Calculated properties

Formula & Symmetry & Method & Shear modulus [GPa] & Young's modulus [GPa] \\
\hline
monoclinic K₃Bi₃Ti₄V₂O₁₈ & #6 & r2SCAN & 42 & 105 \\
HfSi2 & Fddd & PBEsol & 107 & 258 \\
LiAl3Sb2Te2 & P-4m2 & r2SCAN+rVV10 & 21 & 53 \\
orthorhombic HfGe & #62 & r2SCAN & 72.5 & 185 \\
cubic CdRh₂Se₄ & #227 & r2SCAN & 31 & 84 \\
In2BiAs2 & P-6m2 & r2SCAN+rVV10 & 14 & 39 \\
Mn2NH & R-3m & r2SCAN & 72 & 167 \\
V2O3F & Cmcm & r2SCAN+U & 74 & 190 \\
orthorhombic Sc₂NiS & #63 & r2SCAN & 48 & 125 \\
tetragonal Zr₄NbGe₂Si & #140 & PBEsol & 85 & 212 \\
ScTi4C4O & I4/m & r2SCAN & 188 & 445 \\
orthorhombic ordered CuSiAs₁.₅P₀.₅ & #31 & r2SCAN & 35 & 93 \\
monoclinic K₂Ti₄O₉ & #15 & r2SCAN+U & 27 & 72 \\
orthorhombic NaPtAlO₄ & #74 & r2SCAN & 62 & 165 \\
triclinic CuPtF₆ & #2 & r2SCAN+U & 23 & 60 \\
CsSiAsTe & P63mc & r2SCAN & 14 & 35 \\